Calculated properties

gaseous Si(SiH3)Cl3, name: trichloro(silyl)silane by ωB97M-V//ωB97X-D3(BJ) => Cl 3p AO contribution to the ionized MO (vertical ionization) 48 %, Si 3p AO contribution to the ionized MO (vertical ionization) 35 %, H 1s AO contribution to the ionized MO (vertical ionization) 7 %, Si 3s AO contribution to the ionized MO (vertical ionization) 5 %, portion of the vertically ionised orbital falling outside the shells occupied in the free atoms 5 %, rms radius of the hole orbital for vertical ionization 2.2 angstrom
gaseous SiCl3(OSiH3), name: trichloro(siloxy)silane by ωB97M-V//ωB97X-D3(BJ) => Cl 3p AO contribution to the ionized MO (vertical ionization) 59 %, O 2p AO contribution to the ionized MO (vertical ionization) 20 %, H 1s AO contribution to the ionized MO (vertical ionization) 15 %, Si 3p AO contribution to the ionized MO (vertical ionization) 5 %, rms radius of the hole orbital for vertical ionization 2.4 angstrom
gaseous BCl3(NCMe), name: (acetonitrile)trichloroboron by ωB97M-V//ωB97X-D3(BJ) => Cl 3p AO contribution to the ionized MO (vertical ionization) 100 %, rms radius of the hole orbital for vertical ionization 2.1 angstrom
gaseous GeCl2(CO), name: carbonyldichlorogermanium by ωB97M-V//ωB97X-D3(BJ) => Cl 3p AO contribution to the ionized MO (vertical ionization) 52 %, Ge 4s AO contribution to the ionized MO (vertical ionization) 26 %, Ge 4p AO contribution to the ionized MO (vertical ionization) 19 %, rms radius of the hole orbital for vertical ionization 2.0 angstrom
gaseous ZnCl2(py), name: dichloro(pyridine)zinc by ωB97M-V//ωB97X-D3(BJ) => Cl 3p AO contribution to the ionized MO (vertical ionization) 91 %, rms radius of the hole orbital for vertical ionization 2.0 angstrom
gaseous W(iPr)Cl5, name: pentachloro(isopropyl)tungsten by ωB97M-V//ωB97X-D3(BJ) => Cl 3p AO contribution to the ionized MO (vertical ionization) 41 %, C 2p AO contribution to the ionized MO (vertical ionization) 31 %, W 5d AO contribution to the ionized MO (vertical ionization) 18 %, H 1s AO contribution to the ionized MO (vertical ionization) 7 %, rms radius of the hole orbital for vertical ionization 2.2 angstrom
gaseous AgCl(CO), name: carbonylchlorosilver by ωB97M-V//ωB97X-D3(BJ) => Cl 3p AO contribution to the ionized MO (vertical ionization) 92 %, Ag 4d AO contribution to the ionized MO (vertical ionization) 6 %, rms radius of the hole orbital for vertical ionization 1.4 angstrom
gaseous TaCl4(OH), name: tetrachloro(hydroxo)tantalum by ωB97M-V//ωB97X-D3(BJ) => Cl 3p AO contribution to the ionized MO (vertical ionization) 99 %, rms radius of the hole orbital for vertical ionization 2.2 angstrom
gaseous RhOCl2, name: dichlorooxorhodium by ωB97M-V//ωB97X-D3(BJ) => Cl 3p AO contribution to the ionized MO (vertical ionization) 57 %, Rh 4d AO contribution to the ionized MO (vertical ionization) 43 %, rms radius of the hole orbital for vertical ionization 1.8 angstrom
gaseous Ga(SiMe3)Cl2, name: dichloro(trimethylsilyl)gallium by ωB97M-V//ωB97X-D3(BJ) => Cl 3p AO contribution to the ionized MO (vertical ionization) 36 %, Si 3p AO contribution to the ionized MO (vertical ionization) 26 %, Ga 4s AO contribution to the ionized MO (vertical ionization) 10 %, C 2p AO contribution to the ionized MO (vertical ionization) 10 %, Ga 4p AO contribution to the ionized MO (vertical ionization) 7 %, H 1s AO contribution to the ionized MO (vertical ionization) 6 %
gaseous SnCl2, name: tin dichloride by ωB97M-V//ωB97X-D3(BJ) => Cl 3p AO contribution to the ionized MO (vertical ionization) 51 %, Sn 5s AO contribution to the ionized MO (vertical ionization) 29 %, Sn 5p AO contribution to the ionized MO (vertical ionization) 18 %, rms radius of the hole orbital for vertical ionization 2.1 angstrom
gaseous ZnCl2(NMe3), name: dichloro(trimethylamine)zinc by ωB97M-V//ωB97X-D3(BJ) => Cl 3p AO contribution to the ionized MO (vertical ionization) 44 %, N 2p AO contribution to the ionized MO (vertical ionization) 33 %, H 1s AO contribution to the ionized MO (vertical ionization) 9 %, Zn 3d AO contribution to the ionized MO (vertical ionization) 6 %, C 2p AO contribution to the ionized MO (vertical ionization) 4 %, rms radius of the hole orbital for vertical ionization 2.4 angstrom
gaseous SnCl4(NCMe), name: (acetonitrile)tetrachlorotin by ωB97M-V//ωB97X-D3(BJ) => Cl 3p AO contribution to the ionized MO (vertical ionization) 99 %, rms radius of the hole orbital for vertical ionization 1.9 angstrom
gaseous LiCl, name: lithium chloride by ωB97M-V//ωB97X-D3(BJ) => Cl 3p AO contribution to the ionized MO (vertical ionization) 99 %, rms radius of the hole orbital for vertical ionization 1.2 angstrom
gaseous BMe2(SiCl3), name: dimethyl(trichlorosilyl)borane by ωB97M-V//ωB97X-D3(BJ) => Cl 3p AO contribution to the ionized MO (vertical ionization) 34 %, B 2p AO contribution to the ionized MO (vertical ionization) 24 %, C 2p AO contribution to the ionized MO (vertical ionization) 14 %, Si 3p AO contribution to the ionized MO (vertical ionization) 10 %, H 1s AO contribution to the ionized MO (vertical ionization) 8 %, Si 3s AO contribution to the ionized MO (vertical ionization) 4 %
gaseous PCl5, name: phosphorus pentachloride by ωB97M-V//ωB97X-D3(BJ) => Cl 3p AO contribution to the ionized MO (vertical ionization) 100 %, rms radius of the hole orbital for vertical ionization 2.3 angstrom
gaseous SiCl2, name: silicon dichloride by ωB97M-V//ωB97X-D3(BJ) => Cl 3p AO contribution to the ionized MO (vertical ionization) 39 %, Si 3s AO contribution to the ionized MO (vertical ionization) 36 %, Si 3p AO contribution to the ionized MO (vertical ionization) 22 %, rms radius of the hole orbital for vertical ionization 1.8 angstrom
gaseous AgCl, name: silver monochloride by ωB97M-V//ωB97X-D3(BJ) => Cl 3p AO contribution to the ionized MO (vertical ionization) 93 %, Ag 4d AO contribution to the ionized MO (vertical ionization) 6 %, rms radius of the hole orbital for vertical ionization 1.3 angstrom
gaseous BCl2(OEt), name: dichloro(ethoxy)borane by ωB97M-V//ωB97X-D3(BJ) => Cl 3p AO contribution to the ionized MO (vertical ionization) 56 %, O 2p AO contribution to the ionized MO (vertical ionization) 28 %, C 2p AO contribution to the ionized MO (vertical ionization) 11 %, rms radius of the hole orbital for vertical ionization 2.1 angstrom
gaseous GaCl3(PH3), name: trichloro(phosphine)gallium by ωB97M-V//ωB97X-D3(BJ) => Cl 3p AO contribution to the ionized MO (vertical ionization) 66 %, P 3p AO contribution to the ionized MO (vertical ionization) 24 %, P 3s AO contribution to the ionized MO (vertical ionization) 6 %, rms radius of the hole orbital for vertical ionization 2.4 angstrom
gaseous CuCl(C2H4), name: chloro(ethylene)copper by ωB97M-V//ωB97X-D3(BJ) => Cl 3p AO contribution to the ionized MO (vertical ionization) 66 %, Cu 3d AO contribution to the ionized MO (vertical ionization) 33 %, rms radius of the hole orbital for vertical ionization 1.5 angstrom
gaseous AsOCl2, name: dichlorooxoarsenic by ωB97M-V//ωB97X-D3(BJ) (remark: spin-contaminated) => Cl 3p AO contribution to the ionized MO (vertical ionization) 43 %, As 4p AO contribution to the ionized MO (vertical ionization) 23 %, As 4s AO contribution to the ionized MO (vertical ionization) 19 %, O 2p AO contribution to the ionized MO (vertical ionization) 13 %, rms radius of the hole orbital for vertical ionization 1.9 angstrom
gaseous CF2Cl2, name: dichlorodifluoromethane by ωB97M-V//ωB97X-D3(BJ) => Cl 3p AO contribution to the ionized MO (vertical ionization) 99 %, rms radius of the hole orbital for vertical ionization 1.8 angstrom
gaseous CuCl(vtms), name: chloro(vinyltrimethylsilane)copper by ωB97M-V//ωB97X-D3(BJ) => Cl 3p AO contribution to the ionized MO (vertical ionization) 56 %, Cu 3d AO contribution to the ionized MO (vertical ionization) 41 %, rms radius of the hole orbital for vertical ionization 1.6 angstrom